Calculated properties

At the optB86b-vdW level, HfO6Pb2Ti (P4/mmm) (at 9 GPa) (remark: doubtful) shows a conduction-band effective mass of 0.73 m_0. At the PBEsol level, AlAsGa3P2Sb (Amm2) (remark: doubtful) shows a conduction-band effective mass of 0.15 m_0. At the PBE level, HfO6Sr2Ti (Pmm2) (under biaxial strain of +1.5% in the (001) plane) shows a conduction-band effective mass of 1.13 m_0. At the r2SCAN level, Al2GaIn3N6 (Cm) shows a conduction-band effective mass of 0.15 m_0. According to LDA, Ge3Se4Sn (Pm) ((001)-plane biaxial strain: +1.5%, cell clamped out of plane) has a conduction-band effective mass of 0.36 m_0. At the r2SCAN level, Cl9Ga5 (R-3c) (at 6 GPa) shows a conduction-band effective mass of 0.47 m_0. At the r²SCAN+rVV10 level, Al2TeSe (R3m) shows a conduction-band effective mass of 0.41 m_0. According to r2SCAN, LaCuOS (lanthanum copper oxysulfide) (P4/nmm) has a conduction-band effective mass of 0.61 m_0. According to LDA, GeO2 (germanium oxide) (Cc) ((001)-plane biaxial strain: +1.5%, cell clamped out of plane) has a conduction-band effective mass of 0.53 m_0. At the LAK level, B2HgO6Sr2 (R-3m) (under biaxial strain of -1% in the (0001) plane) shows a conduction-band effective mass of 0.40 m_0. At the WC level, AlAsGa3P3 (Cm) ([010] axis strained uniaxially by -1.5%) shows a conduction-band effective mass of 0.39 m_0. At the PBEsol level, B3SbAs2 (Imm2) shows a conduction-band effective mass of 0.29 m_0. According to PBE, AlInN4Sc2 (P2/m) (under biaxial strain of -1% in the (010) plane) (remark: doubtful) has a conduction-band effective mass of 0.52 m_0. At the PBEsol level, HfSi4C5 (P3m1) shows a conduction-band effective mass of 0.66 m_0. As measured, SiC (phase not stated) has an electron mass of 0.6 m_e (mean value). At the rev-vdW-DF2 level, SiC (carborundum) (P6_3/mmc) shows a conduction-band effective mass of 0.17 m_0. According to PBEsol, cubic perovskite lead zirconium oxide has a conduction-band effective mass of 0.27 m_0. According to LDA, AlInN3Sc (P3m1) has a conduction-band effective mass of 0.53 m_0. According to PBE, Li2Co3NbO8 (P63mc) (+1.2% uniaxial strain along [11-20]) (remark: doubtful) has a conduction-band effective mass of 4.55 m_0. At the r2SCAN level, cubic lanthanum aluminum oxide (Pm-3m) (under biaxial strain of +2% in the (111) plane) shows a conduction-band effective mass of 0.58 m_0. At the LAK level, double perovskite AlO6SbSr2 ([110] axis strained uniaxially by +2.25%) shows a conduction-band effective mass of 0.32 m_0. According to PBE, B2InP3 (R3) (under biaxial strain of +2% in the (11-20) plane) (remark: doubtful: the gap is so narrow that the bands may be inverted) has a conduction-band effective mass of 0.41 m_0. At the PBE+D3(BJ) level, SSeW (Cm) (under biaxial strain of -1.6% in the (100) plane) (remark: doubtful) shows a conduction-band effective mass of 0.44 m_0. At the rev-vdW-DF2 level, Mo4S3Se5 (Cm) ([010] axis strained uniaxially by +0.5%) (remark: doubtful) shows a conduction-band effective mass of 0.65 m_0. According to r2SCAN, Ge6Si5Sn (Pm) has a conduction-band effective mass of 0.28 m_0. Experimentally, unstrained Nb2O5 (phase not stated) has an electron mass of 3 m_e (density-of-states). According to PBE, ζ-niobia ([010] axis strained uniaxially by +1.6%) (remark: doubtful: differences from other cells or methods may come from unequal k-meshes, smearings or other settings) has a conduction-band effective mass of 1.20 m_0. At the GLLB-SC level, CuBS2 (I-42d) (-2.4% biaxial strain in the (001) plane) (remark: doubtful) shows a conduction-band effective mass of 0.45 m_0. At the PBE+D3(BJ) level, Ga3In5S2Se6 (P3m1) ([0001] axis strained uniaxially by -0.8%) shows a conduction-band effective mass of 0.09 m_0. At the RPBE level, In3GaO6 (R3) (+0.75% biaxial strain in the (0001) plane) shows a conduction-band effective mass of 0.17 m_0. According to PBEsol, In2Si2O7 (C2/m) (+2.4% uniaxial strain along [100], other dimensions held) has a conduction-band effective mass of 0.34 m_0. Measurements on CdS (phase not stated) find an electron mass of 0.21 m_e (weighted average over directions). At the PBE level, CdS (cadmium(II) sulfide) (P6_3mc) shows a conduction-band effective mass of 0.13 m_0. According to PBE, Mo2Se3Te (P3m1) ((0001)-plane biaxial strain: +2.4%, cell clamped out of plane) has a conduction-band effective mass of 0.70 m_0. According to PBE+D3(BJ), Al2BiLaO6 (P4/nbm) has a conduction-band effective mass of 0.57 m_0.